Computed values

According to DFT (r2SCAN), tin substituting for aluminum in HfPdAgAl in F-43m, cubic (1 in 8) has a cell parameter a of 6.490 angstrom, an average of the 8 shortest interatomic distances from the doping site of 2.907 angstrom and a change in average atomic volume of 1.098 %.
According to DFT (LDA), a neutral aluminum-on-magnesium antisite defect in Mg3Y3CuZnAl in P-6, hexagonal (27-atom cell, from the pure elements) (remark: doubtful: it includes the strain energy of another functional's geometry) has a defect formation enthalpy ΔHf of -0.52 eV.
According to SOGGA, Mn2Pt6Ni(010) in Fmmm, orthorhombic (11.3 Å film) (remark: not the ground state) has an average DOS within approximately ±0.2 eV of the Fermi level of 1.113 states/eV per atom, a spin polarization P close to the Fermi level of 28.77 % and a largest on-site spin moment of 3.295 μ_B.
According to hybrid DFT (HSE06), Pt2Cu(001) in Cmcm, orthorhombic (7.7 Å film) has an average DOS within approximately ±0.2 eV of the Fermi level of 0.456 states/eV per atom.
At the hybrid DFT (HSE06) level, Mn2ZrWO8(010) in Cmmm, orthorhombic (3.5 Å film) (remark: not the ground state) shows a surface energy of 0.42 J m⁻².
At the PET-MAD-S 1.6 (machine-learned potential) level, a neutral tin-on-zirconium antisite defect (8-fold site) in Zr5Sn3C in P63/mcm, hexagonal (36-atom cell, from the pure elements) shows a defect formation enthalpy ΔHf of 1.49 eV.
At the DFT (LDA) level, ordered Hf0.5Ti0.5Si2(110) in F222, orthorhombic (8.4 Å film) shows a calculated electronic band gap of 0.00 eV.
According to hybrid DFT (HSE06), Pd substituting for Zn in zinc-blende ZnS in F-43m (1 in 16) (remark: doubtful: it includes the strain energy of another functional's geometry) has a substitution energy E_sub of 2.85 eV.